At the PBEsol level, rutile WO2 (P42/mnm) shows an elastic stiffness constant C33 of 542.3 GPa, an elastic stiffness constant C44 of 155.5 GPa and a Poisson's ratio (Hill) of 0.284.
According to PBE+U, tetragonal Ce3ZrO8 (P4/mmm) has an elastic stiffness constant C33 of 380.1 GPa, an elastic stiffness constant C44 of 43.11 GPa, a Poisson's ratio (Hill) of 0.331, a vL (polycrystal) of 6.591 km/s, a shear sound speed (polycrystalline) of 3.311 km/s and a Debye temperature from elastic constants of 468.2 K.
According to PBE+D3(BJ), ReSSe (P-6m2) has an elastic stiffness constant C33 of 72.56 GPa and an elastic stiffness constant C44 of 25.59 GPa.
According to GFN1-xTB (tight binding), rhombohedral Ge3C (R3m) has an elastic stiffness constant C33 of 197.4 GPa, an elastic stiffness constant C44 of 37.67 GPa, a Poisson's ratio (Hill) of 0.362, a HV (empirical estimate) of 4.275 GPa, a vL (polycrystal) of 5.058 km/s and a shear sound speed (polycrystalline) of 2.349 km/s.
According to rVV10, hexagonal boron nitride (BN) (P-6m2) has an elastic stiffness constant C33 of 36.76 GPa, an elastic stiffness constant C44 of 5.00 GPa and a Poisson's ratio (Hill) of 0.222. Measurements on BN (cubic, F-43m) find a Poisson's ratio of 0.12 (polycrystal, 298 K).
According to PBE+D3(BJ), HfSSe (P3m1) has an elastic stiffness constant C33 of 43.98 GPa and an elastic stiffness constant C44 of 12.74 GPa.
At the PBE level, rhombohedral BaSrNI (R3m) shows an elastic stiffness constant C33 of 73.41 GPa, an elastic stiffness constant C44 of 18.96 GPa, a Poisson's ratio (Hill) of 0.277, a vL (polycrystal) of 3.581 km/s, a shear sound speed (polycrystalline) of 1.987 km/s and a Debye temperature from elastic constants of 211.0 K.
According to PBEsol, wurtzite AlN (P63mc) has an elastic stiffness constant C33 of 357.5 GPa and an elastic stiffness constant C44 of 110.8 GPa. As measured, it has a C33 of 387.6 GPa (wurtzite) and a C44 of 118 GPa (hexagonal, single crystal, 298 K).
According to PBE, InBP2 (P3m1) has an elastic stiffness constant C33 of 245.8 GPa and an elastic stiffness constant C44 of 40.34 GPa.
At the PBE level, hexagonal BaBe3O4 (P-62c) shows an elastic stiffness constant C33 of 259.1 GPa, an elastic stiffness constant C44 of 55.88 GPa, a Poisson's ratio (Hill) of 0.259, a vL (polycrystal) of 7.398 km/s, a shear sound speed (polycrystalline) of 4.219 km/s and a Debye temperature from elastic constants of 625.8 K.
At the PBE+D3(BJ) level, trigonal GaScO3 (P3m1) shows an elastic stiffness constant C33 of 68.60 GPa, an elastic stiffness constant C44 of 38.11 GPa and a Poisson's ratio (Hill) of 0.259.
At the revPBE+D3 level, α-MgCl2 (R-3m) shows an elastic stiffness constant C33 of 28.59 GPa, an elastic stiffness constant C44 of 8.57 GPa and a Poisson's ratio (Hill) of 0.240.